First-principles data

Crystal; Symmetry; Case; Theory; Result
Ag1 Li2 S3 Se1 V1; Cm; -; r²SCAN; "crystallographic density D_x 2.721 g/cm³; average nearest-neighbor distance 2.292 Å; average nearest-neighbor distance around Ag (CN = 4) 2.537 Å; average nearest-neighbor distance around Li (CN = 4) 2.462 Å"
BaAu2GaAl; Cmme; Pd substituting for Au (5-fold site), 1 in 12; optB88-vdW; mean density of states in a window of roughly ±0.4 eV centred on E_F 0.559 states/eV per atom
O7 Si2 Y2; P21/m; hydrogen atom occupying an oxygen lattice site (site 5 of 5), site fraction 1/28; PBEsol; ΔE_sub 6.52 eV
SmCrO4; I41/amd; -; PBEsol; net magnetic moment μ 1.00 μ_B/atom